Computed values

| Compound | Space group | System | Functional | Remark | Result |
|---|---|---|---|---|---|
| Hf<sub>4</sub>IrZn<sub>3</sub> | No. 47 | neutral Ir-on-Hf antisite defect (IrHf) (next to 8 Zn), simulation box of 32 atoms | r²SCAN | - | average nearest-neighbor outward relaxation at the defect site -0.132 Å; largest displacement of a host atom 0.164 Å |
| Pt3Ni5 | Cmmm | neutral Pt vacancy (next to 10 Ni and 2 Pt), 32-atom cell | r²SCAN | - | average nearest-neighbor outward relaxation at the defect site -0.051 Å; largest displacement of a host atom 0.111 Å |
| V2Mo2Al3 | R-3m | neutral Mo-on-Al antisite (14-fold site), 28-atom cell | r²SCAN | doubtful: the result may have an error that comes from the set-up or the analysis | average nearest-neighbor outward relaxation at the defect site -0.003 Å |
| La3RhAl3Ge2 | P31m | neutral La vacancy, 27-atom cell | r²SCAN | - | average nearest-neighbor outward relaxation at the defect site -0.044 Å; largest displacement of a host atom 0.112 Å |
| Zr6AuSn2 | P31m | neutral Au-on-Sn antisite, 27-atom cell | r²SCAN | - | average nearest-neighbor outward relaxation at the defect site -0.034 Å; largest displacement of a host atom 0.075 Å |
| TaMoSSe3 | P3m1 | neutral Ta vacancy (next to 3 S and 3 Se), 48-atom cell | r2SCAN+D3(BJ) | - | average nearest-neighbor outward relaxation at the defect site 0.072 Å; largest displacement of a host atom 0.551 Å |
| FeIr<sub>6</sub>Pt | No. 123 | neutral Pt vacancy (VPt), simulation box of 32 atoms | GGA-PBEsol | - | average nearest-neighbor outward relaxation at the defect site -0.051 Å; largest displacement of a host atom 0.057 Å |
| B<sub>4</sub>Co<sub>4</sub>Fe<sub>3</sub>Ni | No. 35 | neutral Fe-on-Co antisite defect (FeCo) (next to 4 B, 3 Co, 5 Fe and 3 Ni), simulation box of 36 atoms | r²SCAN | - | average nearest-neighbor outward relaxation at the defect site 0.008 Å; largest displacement of a host atom 0.044 Å |